Computed values

A two-dimensional structure of monoclinic TiHfS$_{4}$ [No. 12] (2 layers) was studied in HSE06+D3, where its calculated E$_{g}$ equals 1.21 eV.
A neutral vacancy on the oxygen sublattice (4-fold site) in rhombohedral Ru$_{3}$BiO$_{6}$ [No. 146] (30-atom cell) was studied in HISS, where its near-Fermi-level density of states (DOS, window half-width ≈ 0.4 eV) equals 0.286 states/eV per atom.
orthorhombic RuNbP [No. 62] was studied in HSE06 hybrid DFT, where its calculated E$_{g}$ equals 0.00 eV.
monoclinic Cu$_{4}$FeSeS$_{3}$ [No. 8] was studied in MACE-MPA-0 (machine-learned potential), where its polycrystalline shear modulus in the Voigt-Reuss-Hill approximation equals 32.85 GPa, its isotropic Young's modulus in the Voigt–Reuss–Hill (VRH) scheme equals 83.70 GPa, its highest Gamma-point phonon wavenumber of the calculated cell equals 321.8 1/cm, its formation energy referenced to the I$\bar{4}$2m phases of FeCu$_{4}$S$_{4}$ and FeCu$_{4}$Se$_{4}$ equals 3.071 meV per atom, its Poisson's ratio (Hill) equals 0.274 and its longitudinal acoustic velocity (polycrystalline average) equals 4.547 km/s.
A (110)-oriented surface of tetragonal PbCa [No. 123] (20.1 Å film) was studied in r2SCAN meta-GGA, where its near-Fermi-level density of states (DOS, window half-width ≈ 0.2 eV) equals 0.460 states/eV per atom.
Within r2SCAN meta-GGA, a (001)-oriented surface of tetragonal Ta$_{4}$HfC$_{5}$ [No. 87] (6.7 Å film) (remark: doubtful) is found to have a near-Fermi-level density of states (DOS, window half-width ≈ 0.2 eV) of 0.277 states/eV per atom.
A neutral vacancy on the selenium sublattice (site 1 of 8) in trigonal HgCd$_{7}$Se$_{8}$ [No. 156] (48-atom cell) was studied in r2SCAN meta-GGA, where its mean outward relaxation of the nearest neighbours around the defect equals -0.486 Å and its displacement d$_{max}$ of the most displaced host atom equals 0.832 Å.
NiAs-type NbS was studied in HISS, where its near-Fermi-level density of states (DOS, window half-width ≈ 0.4 eV) equals 0.465 states/eV per atom.
A neutral vacancy on the calcium sublattice in rhombohedral ZnPt$_{3}$Ca$_{2}$ [No. 166] (24-atom cell) was studied in vdW-DF3-opt2, where its near-Fermi-level density of states (DOS, window half-width ≈ 0.4 eV) equals 0.404 states/eV per atom.
In substituting for Bi in Sr3Pd4Bi2Sb2 [P-3m1] (1 in 8) was studied in r²SCAN+rVV10, where its ΔE$_{sub}$ equals -0.31 eV.
Within r²SCAN+D3(BJ)-ATM, a neutral tantalum-on-tin antisite in trigonal Sn$_{2}$Ta [No. 151] (27-atom cell) is found to have a near-Fermi-level density of states (DOS, window half-width ≈ 0.4 eV) of 0.407 states/eV per atom.
rhombohedral CoAlF6 [R-3, #148] was studied in GGA-PBEsol, where its bulk elastic modulus equals 33 GPa.
Within r²SCAN+D3(BJ), the (001) surface of TaPt2 [Pnma] (4.3 Å film) is found to have a near-Fermi-level density of states (DOS, window half-width ≈ 0.2 eV) of 0.533 states/eV per atom.
monoclinic IrIBr$_{2}$ [No. 5] was studied in rev-vdW-DF2, where its E$_{form}$ equals -0.48 eV per atom.
A neutral vacancy on the rhodium sublattice in tetragonal RhZnYGe$_{2}$ [No. 119] (25-atom cell, from the pure elements) was studied in DFT-LDA (remark: doubtful: it includes the strain energy of another functional's geometry), where its formation energy E$_{f}$ equals 1.48 eV.
Within BLYP, Ge substituting for Ga in Pt2AgGa [P4/mmm] (1 in 8) (remark: doubtful: it includes the strain energy of another functional's geometry) is found to have a ΔE$_{sub}$ of 1.15 eV.
monoclinic Al$_{5}$P$_{3}$As$_{2}$ [No. 8] was studied in r2SCAN meta-GGA, where its m$_{h}$* (harmonic average over directions) equals 0.363 mₑ.
Within GGA-PBEsol, cubic PbCl$_{3}$ [No. 225] is found to have an E$_{form}$ of -0.79 eV per atom.
Within r2SCAN meta-GGA, a (100) film of Ca2AgIn (about 10 Å thick ({110} on the underlying cubic axes), with Sr for the outermost Ca) (remark: doubtful) is found to have a near-Fermi-level density of states (DOS, window half-width ≈ 0.2 eV) of 0.654 states/eV per atom.
Within PBEsol+DMFT, trigonal CoSb$_{2}$O$_{6}$ [No. 162] (remark: not the ground state) is found to have a largest local d moment surviving at long times in the paramagnet of 2.893 Bohr magnetons and a largest instantaneous d-shell magnetic moment of 2.914 Bohr magnetons.
A (101)-oriented surface of tetragonal Ni$_{2}$TiSi$_{3}$ [No. 139] (7.3 Å film) was studied in r2SCAN meta-GGA, where its work function φ equals 4.57 eV.
A (11$\bar{2}$0)-oriented surface of trigonal SnNiSb$_{2}$ [No. 156] (6.1 Å film) was studied in GGA-PBEsol, where its surface energy σ equals 0.33 J/m².
A neutral indium-on-arsenic antisite (site 1 of 2) in rhombohedral In$_{4}$NAs$_{2}$Sb [No. 160] (32-atom cell) was studied in r²SCAN+SOC, where its near-Fermi-level density of states (DOS, window half-width ≈ 0.4 eV) equals 0.155 states/eV per atom.
Within r²SCAN+rVV10, the (11-20) surface of Ba2IrNiZn6 [R-3m] (13.2 Å film) (remark: doubtful: it includes the strain energy of another functional's geometry) is found to have a surface energy σ of 1.15 J/m².